Calculated properties

With GGA-PBEsol, we obtain for a 4-atom Al cluster on hydroxylated monoclinic HfO2(-111), with 2.3 terminal OH and 2.3 bridging OH per nm² (lowest form found, unreacted with the surface) (remark: the same calculation in r2SCAN+rVV10 missed its lab check) a −E<sub>form</sub> per atom of the adsorbed cluster, relative to isolated adatoms (positive = stable) of 0.43 eV, an energy per atom above the bulk-metal reference of 1.08 eV and an E<sub>b</sub> = (E<sub>slab</sub> + n E<sub>atom</sub> − E<sub>cluster</sub>/slab)/n of 2.73 eV.
Calculations on a Zn atom (bonded to 5 O; 3.67 Å from the defect) at interstitial H (charge +1; as a hydroxyl; nearest metals Ga at 2.4 Å, Ga at 2.5 Å, Ga at 2.7 Å, Ga at 3.1 Å and Ga at 3.4 Å) in amorphous gallium zinc oxide with an atomic Ga:Zn ratio of 5:1 with r2SCAN meta-GGA (remark: not checked against measurements; a learned potential made the glass; includes a lasting rearrangement of the glass; without the cell's charged background, about 0.2 eV higher per unit of positive charge; with the core hole its sign may differ) yield an initial-state chemical shift of the Zn 1s binding energy from its mean in the defect-free film of 0.03 eV and a ΔE<sub>B</sub>(Zn 1s, initial state) with respect to the same site in the defect-free cell of 0.09 eV.
With r²SCAN on HSE06 geometries, we obtain for Y<sub>Zr</sub>-H<sub>i</sub> in monoclinic zirconium oxide (space group #14) (charge -1, spin 1/2, about C1 symmetry, nucleus: H with 1 O at 0.98 Å and 1 Zr at 2.35 Å, part of the defect, 2.35 Å from the atom with the most spin) (remark: this charge is never the stable one) an A<sub>iso</sub>(¹H) of 7.78 MHz, a ¹H dipolar hyperfine coupling T (A∥ = a<sub>iso</sub> + 2T) of 2.14 MHz and a ∫(ρ↑ − ρ↓) dV over the atom's Voronoi cell of 0.010 electrons.
Calculations on gaseous GaCl2Br (name: bromodichlorogallium) with binary-encounter-Bethe (BEB) theory on G0W0 levels//ωB97X-D3(BJ) (remark: not checked against measurements) yield a 12 eV total electron ionisation (EI) cross-section of 0.112 Å², a 15 eV total electron ionisation (EI) cross-section of 1.94 Å², a 20 eV total electron ionisation (EI) cross-section of 5.30 Å², a 30 eV total electron ionisation (EI) cross-section of 9.44 Å², a 50 eV total electron ionisation (EI) cross-section of 12.5 Å² and a 70 eV total electron ionisation (EI) cross-section of 13.0 Å².
With LAK on r²SCAN geometries, we obtain for an O atom (bonded to 2 In and 2 Zn; to 2 In and 1 Zn without the defect; 2.60 Å from the defect) at an O vacancy holding two H (charge 0; as one H on metal and a hydroxyl; the missing O was bonded to 3 In; nearest metals In at 2.0 Å, In at 2.2 Å, In at 2.3 Å, Zn at 3.0 Å and In at 3.2 Å) in amorphous InGaZnO4 (remark: such values missed their lab check; a learned potential made the glass; includes a lasting rearrangement of the glass) a ¹⁷O quadrupolar coupling constant C_Q of 2.60 MHz.
With binary-encounter-Bethe (BEB) theory on G0W0 levels//ωB97X-D3(BJ), we obtain for gaseous MoCl5(OH) (name: pentachloro(hydroxo)molybdenum) (remark: not checked against measurements) a Maxwell-averaged electron ionisation rate coefficient ⟨σv⟩ at T<sub>e</sub> = 2 eV of 4.8e-16 m³/s, a Maxwell-averaged electron ionisation rate coefficient ⟨σv⟩ at T<sub>e</sub> = 3 eV of 4.6e-15 m³/s, a Maxwell-averaged electron ionisation rate coefficient ⟨σv⟩ at T<sub>e</sub> = 5 eV of 3.2e-14 m³/s and a Maxwell-averaged electron ionisation rate coefficient ⟨σv⟩ at T<sub>e</sub> = 10 eV of 1.7e-13 m³/s.
With GGA-PBEsol, we obtain for niobium atoms randomly occupying rhodium lattice sites in Rh (metallic rhodium) (space group #225) (N<sub>defects</sub>/N<sub>sites</sub> = 5.8/100) a minimum Nb–Nb nearest-neighbor distance of 2.90 Å, a shortest Nb–Rh distance of 2.57 Å and a minimum Rh–Rh nearest-neighbor distance of 2.60 Å.
With LAK with a full core hole on r²SCAN geometries, we obtain for an O atom (neighbours Zn at 1.89 Å (which has 3 O), Zn at 1.98 Å (4 O), Zn at 2.08 Å (4 O), Zn at 2.12 Å (4 O)) in amorphous gallium zinc oxide with an atomic Ga:Zn ratio of 1:2 (sample 4, generated by quenching, no defect introduced, smeared by 1 eV, energy axis anchored to the peak position measured for ZnO) (remark: not checked against measurements; a learned potential made the glass) a X-ray absorption cross-section σ at O K-edge peak 1 of 3 of 0.96 Mb, an O K-edge XAS intensity at the top of peak 2 of 3 (as a cross section) of 0.53 Mb and an oxygen K-edge X-ray absorption cross section at peak 3 of 3 of 0.47 Mb.
With RPBE//rev-vdW-DF2, we obtain for the reaction CH3N(CH2)CH2CH2N(CH3)CH3* → CH3N(CH3)CH2CH2N(CH2)CH2* + H* on Co/Si-terminated CoSi2(110) (remark: not checked against measurements) a ΔE<sub>rxn</sub> (species adsorbed separately) of 0.33 eV.
With r²SCAN+rVV10, we obtain for the reaction O-H* + O-Ti(C5Me5)(OMe)2* → (O)2Ti(C5Me5)(OMe)* + MeOH (later ligand exchange; following O-H* + Ti(C5Me5)(OMe)3 → O-Ti(C5Me5)(OMe)2* + MeOH; the grafted Ti is bonded to one O of the surface) on SiO<sub>2</sub> (amorphous, OH coverage 4.1 nm⁻²) (1.45 nm² surface cell) (remark: one patch of a glass that a learned potential made) a TS bond length of the new H-O bond of 1.05 Å, a TS bond length of the new Ti-O bond of 2.56 Å, a TS bond length of the scissile O-H bond of 1.43 Å and a TS bond length of the scissile Ti-O bond of 2.10 Å.
With ωB97X-D3(BJ), we obtain for the gas-phase reaction SnClF + HF → SnF<sub>2</sub> + HCl an internuclear separation of the reacting Sn–Cl bond in the first reactant of 2.35 Å, a BO_Mayer(Sn–Cl) of the reacting bond in reactant 1 of 1.01, a Hirshfeld charge q_Sn in reactant 1 of 0.57 e, a bond distance d(H–F) (reactant 2, reacting bond) of 0.93 Å and a Mayer bond order of the second reactant's reacting hydrogen–fluorine bond of 0.97.
Calculations on the reaction Ni(Me-amd)2* → Ni(Me-amd)* + Me-amd* on Al/Ni-terminated NiAl(110) precovered with 7.3 CH3 per nm² (1.64 nm² cell, Me-amd: N,N'-dimethylacetamidinate) with harmonic transition-state theory on RPBE//rev-vdW-DF2 (remark: the surface itself rearranges; a bond is so stretched that an adsorbate may be little more than its pieces; the layer rearranges into a higher form than its reference, and a lower one may exist; may be too fast, as any rise to the separated fragments isn't counted; the reactant is unbound in this method, so this means little) yield a 200 °C forward rate constant, log10(k/s⁻¹) of 13.0, a 300 °C forward rate constant, log10(k/s⁻¹) of 13.1 and a 400 °C forward rate constant, log10(k/s⁻¹) of 13.1.
Calculations on a Ga atom (with a share of the trapped electrons; neighbours O at 1.90, 1.95 and 1.97 Å; nearest metal Ga at 2.46 Å; 1.67 Å from the defect) at an O vacancy (charge 0; the missing O was bonded to 3 Ga; nearest metals Ga at 1.4 Å, Ga at 1.7 Å, Ga at 2.0 Å, Ga at 3.3 Å and Ga at 3.7 Å) in amorphous In-Ga-Zn oxide (In:Ga:Zn = 1:4:1) with HSE06 on r²SCAN geometries (remark: such values missed their lab check; a learned potential made the glass; includes a lasting rearrangement of the glass) yield a nuclear quadrupole coupling constant C_Q of ⁷¹Ga of -27.7 MHz and a η<sub>Q</sub> of 0.86.
With r2SCAN meta-GGA, we obtain for Ge diffusion along the coincidence interface of Cu(111) with N-terminated WC-type TaN(0001) (matched at 4:3 surface cells, rotated by 30°, TaN strained by -0.6% and -0.6%) (remark: this method missed its lab check; an idealized interface) a migration barrier of the Ge_Cu–V_Cu complex in the [-101] direction of 0.98 eV and a migration barrier of the Ge_Cu–V_Cu complex in the [1-21] direction of 0.98 eV.
With r²SCAN+rVV10, we obtain for the band of the skeletal bend at CH bonded to two C (mixed with the C-C stretch of CH bonded to two C; bend of CH bonded to two C; the highest in wavenumber of 4 such; one mode per cell) at the reacting site after the step O-H* + SiPh(OMe)3 → O-SiPh(OMe)2* + MeOH on hydroxyl-covered (0001) face of alpha-Al<sub>2</sub>O<sub>3</sub> with 15.3 bridged OH groups/nm² (1.4 nm² supercell) (remark: the product may have lower forms) a band composition (share of the assigned motion) of 42 %.
With PBEsol on HSE06 geometries, we obtain for Mg<sub>Hf</sub>-W<sub>Hf</sub> in ordered Hf<sub>0.5</sub>Zr<sub>0.5</sub>O<sub>2</sub> (space group #7) (polar orthorhombic phase, Hf and Zr in alternate (001) planes, charge -1, spin 1/2, about C1 symmetry, nucleus: Hf with 7 O at 2.03 to 2.26 Å, 3.81 Å from the atom with the most spin) a ∫(ρ↑ − ρ↓) dV over the atom's Voronoi cell of 0.004 electrons.
With transition-state theory on PBEsol, we obtain for a single Mn adatom at a B step (with a triangular microfacet) of Pd(111) (remark: the same calculation in r2SCAN+rVV10 missed its lab check on barriers; the prefactor is assumed, and may be tenfold off) a per-path rate constant for interlayer exchange down the step at 25 °C of 3e+08 s⁻¹, a per-path rate constant for interlayer exchange down the step at 100 °C of 1.8e+09 s⁻¹, a per-path rate constant for interlayer exchange down the step at 250 °C of 1.4e+10 s⁻¹ and a per-path rate constant for interlayer exchange down the step at 400 °C of 4.4e+10 s⁻¹.
Calculations on the Au<sub>Mg</sub> defect in rutile magnesium difluoride (chemical potentials referenced to the elemental phases) with rev-vdW-DF2 with HSE06 band edges (remark: not checked against measurements) yield a formation energy for E<sub>F</sub> in the middle of the band gap of 9.88 eV and a most stable charge state with the Fermi level at midgap of 0.00 e.
With r²SCAN on r²SCAN+rVV10 geometries, we obtain for a surface Zn atom (bonded to 2 F and O, and to F of the adsorbate; 1.2 Å below the adsorbate-free surface's top heavy atom; one of 2 alike) beside reacted ClF3 (split into ClF2 (on O and Zn) and F (on Zn)) on fluorinated wurtzite ZnO(10-10) (F coverage 11.9 nm⁻²) (at a coverage of 0.75/nm²) (remark: the surface is metastable, as it has a lower form; other products may be lower) an initial-state Bader charge of Zn (no core hole) of 1.42 e, a QTAIM charge of Zn in the presence of the core hole, including the hole's charge of 2.03 e and a spread of the Zn 2p3/2 initial-state shifts across like atoms (highest minus lowest) of 0.13 eV.
Calculations on Cd<sub>Ga</sub>-Li<sub>i</sub> in α-gallium mononitride (charge-state-specific ground-state geometry) with HSE06 hybrid DFT (remark: not checked against measurements) yield a change in defect formation energy at -1.5% volumetric strain under hydrostatic deformation, charge state +1, Fermi level at the VBM of 241 meV, a change in defect formation energy at +1.5% volumetric strain under hydrostatic deformation, charge state +1, Fermi level at the VBM of -235 meV, a change in defect formation energy at -2% biaxial strain in the (001) plane for charge state +1, with the Fermi level at the VBM of 461 meV, a change in defect formation energy at -1% strain under uniaxial stress along [100] for charge state +1, most favorable orientation, Fermi level at the VBM of 100 meV and a change in defect formation energy at +1% strain under uniaxial stress along [100] for charge state +1, most favorable orientation, Fermi level at the VBM of -63 meV.
Calculations on Ge on Zn's site in zinc-blende ZnSe (space group F-43m) (charge +2, no free-carrier scattering, 1e20 defects/cm³) with r²SCAN + T-matrix and Boltzmann transport (remark: this method missed its lab check on dopants that give free carriers; the defect's scattering is probably a little low; the change in the bonds probably reaches beyond the atoms calculated) yield a phonon thermal conductivity at room temperature with defect-induced force-constant changes but no mass difference of 14.6 W/(m K).
Calculations on one impact of a neutral 25 eV Xe atom on (2×1)-reconstructed Si<sub>0.5</sub>Ge<sub>0.5</sub>(100) surface with every dimer atom capped by a single Cl (incident along the surface normal, aim point 0.1 Å from the topmost Si, trajectory 0.64 Å from Cl (1.9 Å above the top) and 0.10 Å from a top Si, T = 0 K) with r²SCAN molecular dynamics (remark: not checked against measurements; one trajectory, not a mean) yield a number of original slab bonds still broken between the remaining atoms after relaxation of 6 and a new-bond count of the slab between retained atoms, after relaxing of 6.
With rev-vdW-DF2, we obtain for an ordered monolayer of the carboxylic acid C7HF5O2 (R-COOH → RCOO* + ½ H2, R = pentafluorophenyl) on (110) face of bare tantalum (2-molecule cell, 3.26 molecules/nm²) (remark: a carboxylate has bent over, and binds through its carbon too) an average number of bonds anchoring the adsorbate to the surface of 7 per molecule, an average adsorbate–substrate bond length d(O–Ta) of 2.14 Å and an average adsorbate–substrate bond length d(C–Ta) of 2.61 Å.
Calculations on the reaction N2H4* → 2 NH2* on Ru(10-15) precovered with 2.4 Me-amd per nm² (1.69 nm² cell, Me-amd: N,N'-dimethylacetamidinate) with r²SCAN+rVV10//rev-vdW-DF2 (remark: not checked against measurements) yield a ΔE<sub>rxn</sub> (species adsorbed separately) of -2.22 eV.